Simulation summary

With DFT-r2SCAN, we obtain for AuPt2Sb4YZr2 (I-42d) a theoretical Kane energy at the minimum direct band gap of 0.00 eV.
With r²SCAN+rVV10, we obtain for a Se4SrTiTl2(010) slab (P2_12_12) a surface energy of 0.36 J/m^2.
Calculations on MoO9Te3 (P31c) with DD-r²SCANH with spin-orbit coupling yield a theoretical electronic band gap of 4.07 eV.
Calculations on H5LuNiSr (P2_1/m) with Meep, on r²SCAN with the gap of HSE06 yield an extinction ratio of the wire grid at 193 nm of 40.5 dB and an optical transmission through the wire-grid polarizer (WGP) at 193 nm of 26 %.